Computed values

5-atom Ni cluster adsorbed on Si(111) whose top Si atoms each carry one CH₃, before reaction with the surface by PBEsol (remark: the same calculation in r2SCAN+rVV10 missed its lab check; an atom lies within the surface; the lowest form lies wholly beneath the top layer; a larger cell may hold a lower, longer shape; the flat form isn't level) => total energy difference, heaped or upright configuration minus flat-lying configuration -0.20 eV
zinc-blende Si₀.₅Ge₀.₅, Si-site P next to Ge-site B, an ordered alloy, charge 0, C3v symmetry, local vibrational mode: the 3rd highest of 5, 2-fold degenerate, in a phonon gap by RPBE at r2SCAN's lattice (remark: its lab check passed, but had no case like this) => harmonic vibrational frequency (64-site supercell, single k-point) 324 1/cm
orthorhombic Ni₂Si (dinickel silicide) (Pnma, No. 62), Mg diffusion via vacancies, Ni-site species + V_Ni pair, cell setting with b < a < c by optB86b-vdW on r2SCAN geometries (remark: not checked against measurements) => solute–vacancy binding enthalpy at 0 K (positive when the pair is bound) 0.28 eV
Si-C bond breaking by HF in the water-solvated Si(OH)₃-CH₃ cluster model of a low-permittivity organosilicate, +1 explicit H2O, [etchant] = 1 M, associative route by PBE0-D3(BJ)/SMD//B3LYP-D4 (remark: this method missed its lab check; the change with temperature is unreliable) => log10 of the per-bond transition state theory rate in s⁻¹ at 80 °C in 1 M etchant -13.5
non-polar orthorhombic (Pbcn) Hf0.5Zr0.5O2 with Al on 6.25% of the cation sites and Ta on 6.25% of the cation sites, clamped to the polar phase's (001) plane at -2% biaxial strain, in its own lowest orientation, one quasi-random Hf14Zr14Al2Ta2O64 cell by r2SCAN+rVV10 (remark: not checked against measurements) => relative energy with respect to the ferroelectric Pca2_1 film 9.8 meV per formula unit
Hf₀.₅Zr₀.₅O₂:(Ge,Ce) in the polar Pca2₁ phase, on 3.12% and 3.12% of cation sites respectively, zero stress, one Hf₁₅Zr₁₅GeCeO₆₄ SQS supercell, best unconstrained minimum-energy path found for switching 32 f.u. by HSE06 on r2SCAN+rVV10 geometries (remark: not checked against measurements) => polarization switching barrier 24.9 meV per formula unit
P on Ta's site in amorphous Ta50Si20N30, mean over sites by r²SCAN (remark: not checked against measurements; a learned potential made the glass) => E_f of the substitutional defect relative to bulk P and bulk Ta 1.78 eV
regular Al-O bond in the near-interface region of Al₂O₃ on the (0001) surface of GaN, 1.1 Å into the amorphous Al2O3 from interface 2, the N face, (000-1), of GaN against Al2O3, total charge 0, reaction: Al-O + H2 → Al-H + H-O by HISS (remark: one path at one site in one model; not checked against measurements) => forward barrier height 1.69 eV, reverse reaction barrier 0.40 eV, reaction energy 1.28 eV
bare Ge(100) p(2×2) surface with tilted dimers, C atom (bonded to H, 2 C and Mg; C-C 1.42 Å, C-Mg 2.33 Å; one of 5 alike) of intact adsorbed MgCp2, θ = 0.78 nm⁻² by r2SCAN+rVV10 (remark: partly dissociated, with a bond stretched by over 18%) => d_C-H 1.08 Å, height above the topmost non-hydrogen atom of the adsorbate-free surface 3.5 Å
amorphous Al₂O₃ surface with OH at an areal density of 7.2 nm⁻², surface Al atom (bonded to 4 O; 3.0 Å below the adsorbate-free surface's top heavy atom) beside reacted Mo(NtBu)2(NMe2)2 (turned into C12H31MoN4 (with H from the slab, on O)), θ = 0.45 nm⁻² by r2SCAN ΔSCF on r2SCAN+rVV10 geometries (remark: its lab check passed, but had no case like this; one small patch, and a learned potential made the glass; the surface is metastable, as it has a lower form; other products may be lower) => ΔEB(Al 2p3/2) relative to the substrate line 0.14 eV, initial-state component of the Al 2p3/2 binding energy shift with respect to the substrate line 0.03 eV, final-state relaxation term in BE(Al 2p3/2) − BE(substrate Al 2p3/2) 0.11 eV
one HCl molecule on free-standing monolayer h-BN with a ten-atom hole (two fused rings) whose 8 rim atoms each carry one H, the relaxed defect's two sides differ, and one is called the upper by rev-vdW-DF2 on r2SCAN+rVV10 geometries (remark: r2SCAN+rVV10 missed its lab check on the few such cases measured) => adsorption energy (in its physisorption well on the upper side on the way in, negative if bound) -0.241 eV
(111)A-oriented GaAs with a clean 2×2 surface, reaction AsH3(g) → AsH2* + H* (dissociative adsorption; AsH2 goes to the Ga atom and H to the As atom) at two bonded surface atoms (bare Ga and bare As), 1.66 nm² surface cell by transition-state theory on ωB97M-V//r2SCAN+rVV10 (remark: r2SCAN+rVV10 missed its lab check on barriers) => log10 of the gas-surface reaction rate in s⁻¹ per free site at a reactant gas pressure of 1 Torr and 400 °C -4.9, log10 of the gas-surface reaction rate in s⁻¹ per free site at a reactant gas pressure of 1 Torr and 550 °C -3.5, log10 of the gas-surface reaction rate in s⁻¹ per free site at a reactant gas pressure of 1 Torr and 700 °C -2.5, log10(k/s⁻¹) from the adsorbed state at 400 °C 2.4, log10(k/s⁻¹) from the adsorbed state at 550 °C 4.1, log10(k/s⁻¹) from the adsorbed state at 700 °C 5.4